Crystal; Symmetry; Case; Method; Remark; Result
HfZrTaS6; P312; neutral S vacancy, 27-atom cell; r²SCAN+D3(BJ); -; electronic density of states near the Fermi level (within about 0.4 eV) 0.407 states/eV per atom
Pd3AuP8; R-3; neutral Pd vacancy, 24-atom cell; vdW-DF-C09; -; electronic density of states near the Fermi level (within about 0.4 eV) 0.371 states/eV per atom
TiTaAl2; P4/mmm; neutral Ta vacancy, 32-atom cell; DFT (PBEsol); -; electronic density of states near the Fermi level (within about 0.4 eV) 0.643 states/eV per atom
In4Co2La3; P3, No. 143; neutral lanthanum-on-cobalt antisite defect (6-fold site), 27-atom cell; HISS; -; electronic density of states near the Fermi level (within about 0.4 eV) 0.462 states/eV per atom
MgNiAu6; P4/mmm; -; hybrid DFT (HSE06); -; electronic density of states near the Fermi level (within about 0.4 eV) 0.290 states/eV per atom
AlCuIrMg; F-43m, No. 216; -; DFT (LDA); doubtful; electronic density of states near the Fermi level (within about 0.4 eV) 0.371 states/eV per atom
PdLaSi; I41md, No. 109; gadolinium at the lanthanum position, 10% Gd; DFT (r2SCAN); -; "electronic density of states near the Fermi level (within about 0.4 eV) 0.590 states/eV per atom; spin polarisation in the vicinity of the Fermi level 0.87 %; net spin magnetization integrated over the cell 7.149 Bohr magnetons; max. atomic spin moment m_s 7.148 Bohr magnetons"
Ba3NiRu2Ir3Sb4As2; C2; -; BEEF-vdW; -; electronic density of states near the Fermi level (within about 0.4 eV) 0.608 states/eV per atom